First-principles data

Calculations on La₆UO₁₂ [R3̄] with DFT (r2SCAN) yield a net magnetic moment of 0.00 μB per atom. Calculations on CaBi₂S₄ [R3̄m] with HSE06+D3 yield a net magnetic moment of 0.00 μB per atom. Calculations on Ag₈Ta(BC₄N₄)₇(CN)₄ [R3] with DFT (r2SCAN) (remark: the magnetic order is undecided) yield a net magnetic moment of 0.03 μB per atom. Calculations on NbNiB₃ [Cmcm] with DFT (PBEsol) yield a net magnetic moment of 0.00 μB per atom. Calculations on Ag₁₈Bi₅WSe₁₈ [P1] with r2SCAN+rVV10 yield a net magnetic moment of 0.02 μB per atom. Calculations on La6GeSb2 [Amm2] with r2SCAN+rVV10 yield a net magnetic moment of 0.22 μB per atom. With r2SCAN+rVV10, we obtain for LaPdIn₄ [Cmcm] a net magnetic moment of 0.00 μB per atom. Calculations on RuPdAl₂ [P4/mmm] with DFT (r2SCAN) yield a net magnetic moment of 0.00 μB per atom. With DFT (r2SCAN), we obtain for Mo₂AlGe₃ [P3₂12] a net magnetic moment of 0.00 μB per atom. With HSE06+D3, we obtain for ordered In₀.₇₅Ga₁.₂₅O₃ [Ia3̄d] a net magnetic moment of 0.00 μB per atom. Calculations on Tl₅Ag₄Te₄ [I4/m] with DFT (r2SCAN) yield a net magnetic moment of 0.00 μB per atom. Calculations on TmCuMo₂O₈ [P2/c] with DFT (r2SCAN) (remark: 4f moments left out) yield a net magnetic moment of 0.00 μB per atom. Calculations on Hf₃Te₄ [P6₃/m] with r2SCAN+rVV10 yield a net magnetic moment of 0.00 μB per atom. Calculations on Ru₅Rh₇ [Cmmm] with DFT (r2SCAN) yield a net magnetic moment of 0.00 μB per atom. Calculations on MnCoSi₂ [P2₁] with DFT (r2SCAN) yield a net magnetic moment of 0.51 μB per atom. With DFT (r2SCAN), we obtain for Sr₅Fe₅O₁₄ [Pmmm] (remark: the magnetic order is undecided) a net magnetic moment of 0.00 μB per atom.